Simulation summary

compound; space group; case; method; remark; total energy with respect to the P63/mmc structure [meV/atom]
w-BN; -; -; PBEsol; doubtful: it includes the strain energy of another functional's geometry; -15.53
C15 Zn2Mg; Fd-3m; R32 phase prior to relaxation; PBE; doubtful: it includes the strain energy of another functional's geometry; 1.96
C; Ia-3; -; SCC-DFTB (tight binding); -; 761.9
cubic Heusler Mn3Ge; -; -; LDA; doubtful: it includes the strain energy of another functional's geometry; -68.24
wurtzite AlN; P63mc; -; LDA; doubtful: it includes the strain energy of another functional's geometry; -90.59
sodium beryllium arsenide NaBeAs; F-43m; -; PBE+D3; doubtful: it includes the strain energy of another functional's geometry; 186.1
hafnium nitride HfN; P-6m2; -; PET-OMat-S (machine-learned potential); -; 328.7
gallium sulfide GaS; P63/mmc; starting prototype: NiAs; LDA (VWN); doubtful: it includes the strain energy of another functional's geometry; 235.0
Ge; P43212; -; PBE; doubtful; 121.9
beta-CuSe; -; -; LDA; doubtful: it includes the strain energy of another functional's geometry; -15.97
MnSb; P63/mmc; started as Pnma; r2SCAN; doubtful: it includes the strain energy of another functional's geometry; -2.86
6H-SiC; -; -; PET-MAD-S 1.6 (machine-learned potential); doubtful: it includes the strain energy of another functional's geometry; -544.4
BaCO3; C2/m; -; PBE; -; -73.58
InS; P63/mmc; started as wurtzite; PET-OMat-S (machine-learned potential); doubtful: it includes the strain energy of another functional's geometry; 182.5
h-MgO; -; initial structure: wurtzite; r2SCAN; doubtful: it includes the strain energy of another functional's geometry; -0.12
titanium phosphide TiP; P-6m2; -; LDA (VWN); doubtful: it includes the strain energy of another functional's geometry; 84.87